First-principles data

At the r2SCAN meta-GGA level, LaGaIrO6 (P-31c) shows a shear modulus of 51.1 GPa, a Young's modulus of 137 GPa, a Poisson ratio of 0.34, a density of 6.91 g/cm³, a hydrostatic bulk modulus of 142 GPa and a universal anisotropy index of 0.92. At the r2SCAN meta-GGA level, Sr2Ga7Si (P-4m2) shows a shear modulus of 29.8 GPa, a Young's modulus of 76.5 GPa, a Poisson ratio of 0.29, a density of 5.51 g/cm³, a hydrostatic bulk modulus of 59.4 GPa and a universal anisotropy index of 1.5. At the r2SCAN meta-GGA level, Mn2CoB2 (P4/mbm) shows a shear modulus of 160 GPa, a Young's modulus of 386 GPa, a Poisson ratio of 0.21, a density of 6.97 g/cm³, a hydrostatic bulk modulus of 221 GPa and a universal anisotropy index of 0.34. According to r2SCAN meta-GGA, ScGaO3 (Pnma) has a shear modulus of 93.8 GPa, a Young's modulus of 245 GPa, a Poisson ratio of 0.30, a density of 5.40 g/cm³, a hydrostatic bulk modulus of 203 GPa and a universal anisotropy index of 0.41. At the r2SCAN meta-GGA level, La7Fe4C9 (C2/m) shows a shear modulus of 44.6 GPa, a Young's modulus of 115 GPa, a Poisson ratio of 0.29, a density of 6.34 g/cm³, a hydrostatic bulk modulus of 92.5 GPa and a universal anisotropy index of 1.4. At the r2SCAN meta-GGA level, Y3Mg3CuAuAl (P-6) shows a shear modulus of 34.2 GPa, a Young's modulus of 87.4 GPa, a Poisson ratio of 0.28, a density of 5.11 g/cm³, a hydrostatic bulk modulus of 65.8 GPa and a universal anisotropy index of 1.5. According to r2SCAN meta-GGA, Zr6RuSb2 (P-62m) has a shear modulus of 60.7 GPa, a Young's modulus of 156 GPa, a Poisson ratio of 0.29, a density of 7.56 g/cm³, a hydrostatic bulk modulus of 122 GPa and a universal anisotropy index of 0.11. At the r2SCAN meta-GGA level, L10 MnGa (P4/mmm) shows a shear modulus of 68.7 GPa, a Young's modulus of 168 GPa, a Poisson ratio of 0.22, a density of 7.33 g/cm³, a hydrostatic bulk modulus of 100 GPa and a universal anisotropy index of 0.21. At the r2SCAN+rVV10 level, NiAs-type ScTe shows a shear modulus of 38.7 GPa, a Young's modulus of 98.1 GPa, a Poisson ratio of 0.27, a density of 5.66 g/cm³, a hydrostatic bulk modulus of 68.6 GPa and a universal anisotropy index of 1.3. Measurements on it find a density of 5.65 g/cm³ (hexagonal, 298 K). At the r2SCAN+rVV10 level, Sr2CdAs2 (Cmc21) shows a shear modulus of 27.6 GPa, a Young's modulus of 68.7 GPa, a Poisson ratio of 0.25, a density of 5.10 g/cm³, a hydrostatic bulk modulus of 43.7 GPa and a universal anisotropy index of 0.52. According to r2SCAN meta-GGA, SrAl2P2 (P63/mmc) has a shear modulus of 49.2 GPa, a Young's modulus of 119 GPa, a Poisson ratio of 0.21, a density of 2.96 g/cm³, a hydrostatic bulk modulus of 69.1 GPa and a universal anisotropy index of 0.02. At the r2SCAN meta-GGA level, Fe2CoGe (F-43m) shows a shear modulus of 76.4 GPa, a Young's modulus of 201 GPa, a Poisson ratio of 0.31, a density of 8.76 g/cm³, a hydrostatic bulk modulus of 179 GPa and a universal anisotropy index of 3.0.